formula, symmetry, method, workfunction [eV]
Ta₈Ti₇SrC₁₆ (301) surface, "P-1, no. 2", r2SCAN, 3.41